DFT results

| formula | space group | system | functional | result | observed |
|---|---|---|---|---|---|
| TaNbO2Br4I2 | #8 | uniaxially strained by +0.8% along [001] | rVV10 | wavenumber of the lowest-lying optical phonon at the Brillouin zone centre (negative if imaginary) -88.94 cm⁻¹ | - |
| CrP | I41md | - | HSE | wavenumber of the lowest-lying optical phonon at the Brillouin zone centre (negative if imaginary) 166.4 cm⁻¹ | - |
| AgAlS2 | P-4m2 | - | DFT-LDA | wavenumber of the lowest-lying optical phonon at the Brillouin zone centre (negative if imaginary) 67.47 cm⁻¹; one-third of the trace of the high-frequency dielectric tensor 6.222; mean long-wavelength refractive index 2.494; birefringence (ne − no) 0.126 | AgAlS2 (chalcopyrite, I-42d): refractive index = 2.3 |
| Sr2CuInO3S | #129 | +0.8% biaxial strain parallel to (001) | GGA-PBEsol | wavenumber of the lowest-lying optical phonon at the Brillouin zone centre (negative if imaginary) -70.96 cm⁻¹ | - |
| Hg6MgS2Se5 | #160 | - | MACE-MPA-0+D3(BJ) (machine-learned potential) | wavenumber of the lowest-lying optical phonon at the Brillouin zone centre (negative if imaginary) 12.01 cm⁻¹ | - |
| Sr2Pd | #225 | - | N12 | wavenumber of the lowest-lying optical phonon at the Brillouin zone centre (negative if imaginary) 96.77 cm⁻¹ | - |
| wolframite-type InVO4 | P2/c | - | GGA-PBEsol | wavenumber of the lowest-lying optical phonon at the Brillouin zone centre (negative if imaginary) 87.94 cm⁻¹; average lattice thermal conductivity at 300 K 4.577 W/m-K; mean κ_lat of the monoisotopic crystal at T = 300 K 4.580 W/m-K | - |
| IrO2 | P42/mnm | +1% uniaxial strain along [100] | HSE | wavenumber of the lowest-lying optical phonon at the Brillouin zone centre (negative if imaginary) 190.6 cm⁻¹ | - |
| TaN | P-62m | at 4 GPa | PET-MAD-S 1.6 (machine-learned potential) | wavenumber of the lowest-lying optical phonon at the Brillouin zone centre (negative if imaginary) 164.4 cm⁻¹ | - |
| Cd5HgS4Te2 | P1 | - | r²SCAN | wavenumber of the lowest-lying optical phonon at the Brillouin zone centre (negative if imaginary) 30.01 cm⁻¹ | - |
| C2F6O3 | #2 | at a pressure of 1.5 GPa | rVV10 | wavenumber of the lowest-lying optical phonon at the Brillouin zone centre (negative if imaginary) 47.33 cm⁻¹ | - |
| GaAl4As5 | I-4m2 | - | GGA-PBEsol | wavenumber of the lowest-lying optical phonon at the Brillouin zone centre (negative if imaginary) 64.14 cm⁻¹; one-third of the trace of the high-frequency dielectric tensor 10.22; average lattice thermal conductivity at 300 K 37.62 W/m-K; κph(300 K) perpendicular to the c axis 43.15 W/m-K; mean κ_lat of the monoisotopic crystal at T = 300 K 37.84 W/m-K; mean long-wavelength refractive index 3.197 | - |
| antiperovskite Sr3SnO | - | -2.4% biaxial strain parallel to (001) | GGA-PBEsol | wavenumber of the lowest-lying optical phonon at the Brillouin zone centre (negative if imaginary) 82.15 cm⁻¹ | - |
| RbNa2As | #225 | - | GGA-PBEsol | wavenumber of the lowest-lying optical phonon at the Brillouin zone centre (negative if imaginary) 79.65 cm⁻¹ | - |
| Cs2CaCd2S4 | C2/m | -2.4% uniaxial strain along [100] | r²SCAN | wavenumber of the lowest-lying optical phonon at the Brillouin zone centre (negative if imaginary) 41.38 cm⁻¹; one-third of the trace of the high-frequency dielectric tensor 4.294; mean long-wavelength refractive index 2.072 | - |
| BaCu2GeSe4 | I222 | +1.5% biaxial strain in the (001) plane | GGA-PBEsol | wavenumber of the lowest-lying optical phonon at the Brillouin zone centre (negative if imaginary) -37.43 cm⁻¹ | - |
| MnOsSi4 | #123 | - | HSE | wavenumber of the lowest-lying optical phonon at the Brillouin zone centre (negative if imaginary) 97.45 cm⁻¹ | - |
| Y4As3Sb | Cmmm | - | PET-OMat-S (machine-learned potential) | wavenumber of the lowest-lying optical phonon at the Brillouin zone centre (negative if imaginary) 81.87 cm⁻¹ | - |
| Sr2IrH5 | #107 | - | r²SCAN | wavenumber of the lowest-lying optical phonon at the Brillouin zone centre (negative if imaginary) 114.7 cm⁻¹ | - |
| LuAuO2 | #194 | - | HSE | wavenumber of the lowest-lying optical phonon at the Brillouin zone centre (negative if imaginary) 26.54 cm⁻¹ | - |
| Sr2OPo | #129 | - | HSE | wavenumber of the lowest-lying optical phonon at the Brillouin zone centre (negative if imaginary) 39.98 cm⁻¹ | - |
| GaAl2As3 | Imm2 | at 4 GPa | GGA-PBEsol | wavenumber of the lowest-lying optical phonon at the Brillouin zone centre (negative if imaginary) 74.83 cm⁻¹; average lattice thermal conductivity at 300 K 39.91 W/m-K; mean κ_lat of the monoisotopic crystal at T = 300 K 40.32 W/m-K | - |
| GaAl6P2As5 | #160 | - | GGA-PBEsol | wavenumber of the lowest-lying optical phonon at the Brillouin zone centre (negative if imaginary) 38.88 cm⁻¹ | - |
| BaCaCd2Ag2 | P-3m1 | - | HSE | wavenumber of the lowest-lying optical phonon at the Brillouin zone centre (negative if imaginary) 56.42 cm⁻¹ | - |